First-principles data

CsRbTaSbO6 (space group C2/m) | r2SCAN meta-GGA | ΔE_f -2.30 eV/atom
Pb2BiTe4 (space group R-3m) | r2SCAN+rVV10 | ΔE_f -0.33 eV/atom
trigonal N9Si4W3 (space group P3m1, No. 156) | DFT (PBE) | ΔE_f -0.77 eV/atom
Ag2TcI6 (space group R-3) | HSE06+D3 | maximum local magnetic moment 2.37 μB | magnetisation μ_0M 0.00 T